bare Au(111) substrate, ordered monolayer of the phosphonic acid C6H7O3P (R-PO(OH)2 → RPO3H* + ½ H2, R = phenyl), 3.43 molecules per nm², 1 per cell by rev-vdW-DF2 (remark: this kind of calculation missed its lab check; such tilts were far too large; without the herringbone reconstruction) -> cant angle of the chains from the surface normal 36 °
alpha-Al2O3 (#167), copper interstitial (Cu(i)), charge 0, spin 1/2, about C1 symmetry, nucleus: Cu with 6 O at 2.01 to 2.35 Å and 2 Al at 2.12 to 2.28 Å, part of the defect, 2.12 Å from the atom with the most spin by HSE06 (remark: not checked against measurements; this charge is never the stable one) -> C_Q(⁶³Cu) -13.3 MHz, asymmetry parameter of the electric-field-gradient (EFG) tensor 0.43
a-InZnO (In:Zn = 1:5), O vacancy (charge +1; the missing O was bonded to 4 Zn; nearest metals Zn at 1.8 Å, Zn at 1.9 Å, Zn at 2.0 Å, Zn at 2.5 Å and Zn at 3.2 Å) by r2SCAN (remark: not checked against measurements; a learned potential made the glass; this form is never the stable one in HSE06) -> second-moment width √M_2 of the full In, Ga and H ESR hyperfine envelope 3.1 mT, second-moment width √M_2 of the full In, Ga and H ESR hyperfine envelope omitting the nucleus with the largest share of M_2 2.2 mT, participation ratio (PR) of the spin density as a fraction of a roughly 150-atom cell 0.087
SiF2CH3 adsorbed on (112)-oriented, Si-terminated tetragonal MoSi2 after prior adsorption of 14.5 F atoms/nm², 1.24 nm² cell by optB88-vdW//rev-vdW-DF2 (remark: the same calculation in rev-vdW-DF2 missed its lab check on clean surfaces; the surface itself rearranges; the layer rearranges into a higher form than its reference, and a lower one may exist; an adsorbed state may be short-lived; the layer has a lower arrangement that the search missed; may include a further rebuilding of the surface) -> formation energy w.r.t. CH4(g) + SiH4(g) + HF(g) + H2(g) -2.25 eV, shift in adsorption energy vs. the clean surface (positive if weaker) 1.10 eV
a-SiO2 between two TaN(001) contacts (4.0 extra O/nm²), Ta atom (bonded to 5 N at 2.15 to 2.29 Å and 2 Ta at 2.73 Å; in the electrode's outer plane) in a stack by PBEsol ΔSCF on r2SCAN geometries (remark: atoms' shifts narrowly missed their lab check; one small model of the interface) -> Ta 4f core-level shift relative to the free TaF5 molecule (solid BE from E_F, molecular BE from E_vac) -11.52 eV, Ta 4f core-level shift relative to the mean binding energy inside the electrode -0.16 eV, Ta 4f BE shift due to initial-state effects, relative to the average BE inside the electrode -0.17 eV, Ta 4f BE shift due to final-state effects, relative to the mean BE inside the electrode 0.01 eV
InGaZnO4 in a low-density amorphous state at 5.53 g/cm³, O atom (neighbours Ga at 1.82 Å (which has 4 O), Ga at 1.89 Å (4 O), In at 2.18 Å (6 O); 2.99 Å from the defect) at an O vacancy holding one H (charge +1; as H on metal; the missing O was bonded to 1 Ga and 2 Zn; nearest metals Ga at 1.7 Å, Zn at 2.0 Å, Ga at 3.0 Å, Zn at 3.1 Å and Ga at 3.7 Å) by HSE06 on r2SCAN geometries (remark: such values missed their lab check; a learned potential made the glass) -> C_Q(¹⁷O) 4.95 MHz, EFG tensor asymmetry 0.43
F_O substitutional defect in the Ti3AlC(001)/m-HfO2(001)/Ti3AlC(001) heterostructure, 2.7 Å from the electrode's outer plane at interface 1, at a site bonded to 2 Hf + 1 Ti, 7.5×10¹³ per cm² by PBEsol (remark: one site in one model; the defect moves or rebonds away from this site) -> Bader electrons gained by the electrode from the defect 0.11, fluorine Bader charge -0.82 e
C (Fd-3m), B on C's site, charge -1, no free-carrier scattering by PBEsol (partly with r2SCAN force constants) + T-matrix and Boltzmann transport (remark: the same calculation in r2SCAN missed its lab check on dopants that give free carriers) -> number density of defects degrading the 300 K lattice thermal conductivity by 10% 7.8e+19 cm⁻³
H-transfer step from adsorbed CH3CH2CH3 to the Rh(111) surface, CH3CH2CH3* → CH3CH2CH2* + H* by r2SCAN+rVV10//rev-vdW-DF2 (remark: the same calculation in rev-vdW-DF2 missed its lab check; the slab's lower magnetic state isn't used) -> E_TS − E_IS, with the adsorbed reactant as initial state 0.60 eV, E_TS − E(gas-phase reactant) 0.02 eV
clean ruthenium (0001) surface, reaction Hf(NMe2)4 → C8H23HfN4* + H* (by C-H scission; Hf(NMe2)4 = tetrakis(dimethylamido)hafnium) at a full inhibitor layer of isopropanol (bound by iPrOH → C3H7O* + ½ H2; 3.8 per nm²), less one molecule per cell,, 1.57 nm² cell, gas at 10 Pa by transition-state theory on optB88-vdW//r2SCAN+rVV10 (remark: not checked against measurements; no path to this product was searched; the inhibitors move aside, over an unknown barrier; with estimated vibrations) -> log10 k_r (reverse reaction, k_r in s⁻¹) at 250 °C 7.4
α-quartz SiO2 (P3221), C on Si's site next to interstitial Cu, charge +1, C2 symmetry, local vibrational mode: the highest of 4 by r2SCAN (remark: its lab check passed, but had no case like this; the structure may be metastable in r2SCAN; may lie within the host's longitudinal optical band) -> ν_harm 1240 cm⁻¹
(331)[1-10] STGB in rutile SnO2 by r2SCAN (remark: from thin grains and few k-points, so it can be tenths of an eV off; the two grains' band edges are offset, which narrows the gap; a lower structure may exist) -> highest occupied level relative to the bulk valence band maximum 0.26 eV, lowest empty level referenced to the bulk CBM -0.01 eV
0.25 ML O(fcc)/Ir(111)-(2×2), N atom (bonded to 2 H, and to 2 Ir of the surface) of intact adsorbed NH2, coverage 0.98 per nm² by PBEsol ΔSCF on r2SCAN+rVV10 geometries -> N 1s XPS peak position on a Fermi-referenced binding-energy scale calibrated with one measured line 398.58 eV
peroxo species hosting self-trapped holes (charge state +2) in amorphous In-Ga-Zn-O (cation composition 1:1:4) by HSE06 (remark: a learned potential made the glass; not checked against measurements, and a related check on crystals missed) -> standard deviation of the transition level ε(+2/0) over sites at the valence band maximum 0.24 eV, standard deviation over sites at the valence band maximum of the transition level ε(+2/0) relative to the VBM 0.23 eV
gas-phase protonolysis TS for SiH(CH3)3 + HCOOH → Si(CH3)3(OCHO) + H2, singlet path by ωB97X-D3(BJ) -> breaking Si–H bond length 1.74 Å, Mayer bond order (MBO) of the Si–H bond being broken 0.42, breaking H–O bond length 1.34 Å, Mayer bond order (MBO) of the H–O bond being broken 0.31, forming Si–O bond length 1.99 Å, Mayer bond order (MBO) of the Si–O bond being formed 0.61
F⁻-mediated splitting of Sn(OH)3-OSn(OH)3 (SnO2 model cluster) at its Sn–O bond under aqueous conditions, 2 further explicit waters, etchant at 1 mol/L, a path on which the metal first binds the new group by ωB97M-V/C-PCM//B3LYP-D4 (remark: this method missed its lab check; the change with temperature is unreliable; the metal has fewer neighbors than in many solids, so may react far more easily than its film; the metal may hold too few waters; ωB97M-V's barriers on metals are below measured ones; forms with a further bridge, which can be much lower, were left out) -> log10 of the Eyring rate constant per bond (s⁻¹) at 80 °C and 1 M etchant 5.5
Al2 Ru1 (#139), r2SCAN structure by PBEsol + Boltzmann transport with a constant mean free path (remark: the same calculation in r2SCAN missed its lab check; its Fermi surface is small, so slight doping could change this greatly; it has a gap, or nearly one, in some functional, so may be no metal) -> apparent carrier concentration from the magnitude of the mean Hall coefficient at 295 K 0.203 ×10²² cm⁻³, μ_H/λ at 295 K (mean free path λ in nm) 1.93 cm² V⁻¹ s⁻¹
the reaction WBr5* + BH2* → WBr4* + BH2Br* on W(110) by optB88-vdW//rev-vdW-DF2 (remark: this method puts whole depositions too far uphill) -> energy of reaction with all species adsorbed separately -0.19 eV
bare Cu(100) substrate, ordered monolayer of the phosphonic acid C11H25O3P (R-PO(OH)2 → RPO3H* + ½ H2, R = undecyl), 3.94 molecules per nm², 1 per cell by optB88-vdW on rev-vdW-DF2 geometries (remark: not checked against measurements; noisy by about 0.05 eV) -> bare-substrate work function 4.87 eV
MoO2* dissociation to MoO* and O* on the Mo/N termination of β-Mo2N(001) by harmonic transition-state theory on RPBE//rev-vdW-DF2 -> log10(k_1/s⁻¹), forward step, T = 200 °C -6.5, log10(k_1/s⁻¹), forward step, T = 300 °C -3.0, log10(k_1/s⁻¹), forward step, T = 400 °C -0.6, log10 of the backward rate constant in site⁻¹ s⁻¹ at 300 °C and unit coverages 11.0
electron-impact cracking of SiHBr2I gas to SiHBrI⁺ + Br + 2e⁻ by ωB97M-V//ωB97X-D3(BJ) (remark: not checked against measurements) -> thermochemical reaction threshold ΔE(0 K) 11.23 eV
amorphous SiO2 with one OH group per six Si atoms (Si36O75H6 model), one CH4 molecule by transition-state theory on rev-vdW-DF2 on r2SCAN+rVV10 geometries (remark: not checked against measurements; the glass is a bond-switching model; uncertain by an order of magnitude or more; a real film may be far more permeable; in some cells counted from a lower form of the glass, or a lower path may be missing) -> log10 P (P in mol m⁻¹ s⁻¹ Pa⁻¹, dilute gas, 25 °C, median of 5 cells) -31.8, log10 P (P in mol m⁻¹ s⁻¹ Pa⁻¹, dilute gas, 200 °C, median of 5 cells) -25.5, log10 P (P in mol m⁻¹ s⁻¹ Pa⁻¹, dilute gas, 400 °C, median of 5 cells) -22.3
HfO2, polar orthorhombic phase (Pca21), (011) film at +3% biaxial strain by HSE06 on r2SCAN+rVV10 geometries (remark: not checked against measurements) -> calculated electronic band gap 6.14 eV
a-HfO2 on monolayer MoS2, interstitial H (charge +1; 5.9 Å into the amorphous HfO2 from the interface; nearest its centre are H at 0.0 Å, O at 1.0 Å and O at 1.9 Å) in a stack by PBEsol on HSE06+D3(BJ) geometries (remark: atoms' shifts narrowly missed their lab check; one small model of the interface) -> change in O 1s binding energy on introducing the defect (initial-state model, single atom, lower in value of 2 kinds of site 3.5 Å from the defect centre) 0.10 eV, initial-state O 1s core-electron binding energy shift (ΔCEBE) induced by the defect on one atom lying 3.5 Å from its centre, the higher in value of 2 classes at that radius 0.16 eV, defect-induced initial-state O 1s core-level shift for one atom 3.6 Å from the defect center 0.08 eV
amorphous phase of In-Ga-Zn-O with 10:1:1 cation stoichiometry, Zn atom (neighbours O at 1.95, 2.01 and 2.03 Å; H at 1.61 Å; nearest metal Ga at 2.91 Å; 1.61 Å from the defect) at an O vacancy holding two H (charge 0; as two H on metals; the missing O was bonded to 2 In, 1 Ga and 1 Zn; nearest metals Ga at 2.2 Å, Zn at 2.2 Å, In at 2.2 Å, In at 2.3 Å and In at 3.6 Å) by r2SCAN (remark: not checked against measurements; a learned potential made the glass; with the core hole its sign may differ) -> initial-state chemical shift of the Zn 1s binding energy from its mean in the defect-free film 0.56 eV, Zn 1s binding energy shift in the initial-state approximation, relative to the same atom without the defect 0.53 eV
Au(001)/P4mm-BaTiO3(001)/Au(001) junction in short circuit, 17 cation planes thick, ending in BaO, fcc Au strained to fit the film, abrupt single-domain model, planes counted from the interface that the polarization points away from by r2SCAN+rVV10 (remark: not checked against measurements) -> out-of-plane polar cation–anion displacement in cation layer 7 0.10 Å, out-of-plane polar cation–anion displacement in cation layer 8 0.11 Å, out-of-plane polar cation–anion displacement in cation layer 9 0.09 Å, out-of-plane polar cation–anion displacement in cation layer 10 0.11 Å, out-of-plane polar cation–anion displacement in cation layer 11 0.09 Å, out-of-plane polar cation–anion displacement in cation layer 12 0.11 Å
reaction AlH3Cl* + NiCl* → AlH2Cl* + NiHCl* on the Al/Ni-terminated NiAl(110) surface by r2SCAN+rVV10//rev-vdW-DF2 (remark: this method puts whole depositions too far uphill) -> energy of reaction with all species adsorbed separately -0.26 eV
aqueous oxidation of the Si-Si bond of SiH2(OH)-Si(SiH3)2GeH3 (a cluster model of SiGe) by HO2⁻, 3 further explicit waters, etchant at 1 mol/L, multistep oxidation by LC-ωPBE-D3(BJ)/SMD//B3LYP-D4 (remark: this method missed its lab check) -> Gibbs energy of activation at 25 °C taken as the largest increase from the reactants or any preceding minimum 38.2 kJ/mol, log10 of the Eyring rate constant per bond (s⁻¹) at 25 °C and 1 M etchant 6.1
θ-CuGa2 (P4/mmm) by LAK (remark: not checked against measurements) -> G/A (ballistic) across (001) 0.564 ×10¹⁵ S/m², G/A (ballistic) across (100) 0.757 ×10¹⁵ S/m², G/A (ballistic) across (110) 0.787 ×10¹⁵ S/m², G/A (ballistic) across (101) 0.724 ×10¹⁵ S/m², G/A (ballistic) across (111) 0.775 ×10¹⁵ S/m², orientation-averaged ballistic conductance per unit area 0.715 ×10¹⁵ S/m²
B in place of one Si atom 1.9 Å below the Si-terminated NbSi2(10-12) surface by rev-vdW-DF2 -> vertical offset of B above the highest atoms of the clean substrate -1.96 Å, distance of B from the ideal lattice position 0.08 Å, shortest B–Si distance 2.21 Å, shortest B–Nb distance 2.47 Å, Bader charge of the boron atom -0.89 e, maximum host-atom displacement 0.40 Å
wurtzite AlN, (0001) film at -3% biaxial strain by PBEsol (remark: the same calculation in r2SCAN+rVV10 missed its lab check) -> k_t² 3.1 %
fcc Ir(111) / ~10 Å melt-quenched W2N / fcc Ir(111) junction, the lowest in energy of 3 small samples, listed from the bottom up, close-packed rows parallel, the two leads aligned by r2SCAN + Landauer transport (remark: this method missed its lab check on sharp joins of pure metals; a learned potential made the glass) -> Sharvin-corrected specific resistance 3.38 fΩ m², average reflection probability R 86.5 %, Landauer–Büttiker conductance per unit area 0.2561 ×10¹⁵ S/m²